According to TASK, C12H6N2O2S2 (P21/c) (at 2 GPa) (remark: doubtful) has a CBM effective mass of 2.35 m_0.

At the PBEsol level, Mg4SiGeO8 (F-43m) (+0.75% biaxial strain in the (001) plane) shows an atomic volume of 10 Å3/atom.

According to LDA, BaSiP2O8 (C2/m, No. 12) has a direction-averaged hole mass mh (harmonic mean) of 1.950 m_0.

At the PBEsol level, SrCd2P2 (P-3m1, No. 164) shows a Voigt–Reuss–Hill shear modulus of 36.95 GPa, a Young's modulus E in the Hill approximation of 92.14 GPa, an elastic tensor component C11 of 122.1 GPa, an elastic tensor component C12 of 38.46 GPa and an elastic tensor component C13 of 33.17 GPa.

At the SCAN level, K4ThSe4 (C2/m, No. 12) shows a CBM effective mass of 0.54 m_0.

At the r²SCAN level, YScTe (P4/nmm) shows an atomic volume of 25 Å3/atom.

According to r²SCAN, Sr4Zn8SnGeSi6 (I-42m) (at 2.5 GPa) has an atomic volume of 19 Å3/atom.

According to SCAN, HfSnS2Te2 (Imma, No. 74) has an electronic density of states near the Fermi level (within about 0.4 eV) of 0.279 states/eV per atom.

At the PET-MAD-S 1.6 (machine-learned potential) level, Au2ZnSnS4 (I-42m, No. 121) shows an atomic volume of 22 Å3/atom.

According to MACE-MPA-0 (machine-learned potential), Be2Zn3SSe4 (R3m, No. 160) (remark: without LO-TO splitting) has a highest optical phonon frequency at Γ of 536 cm⁻¹.

At the PBEsol level, BeCd5Te6 (P3m1, No. 156) shows an E_f of -0.3 eV/atom.

At the vdW-DF level, BaRhO6Br (P312, No. 149) shows a calculated direct gap Eg,dir of 0.200 eV.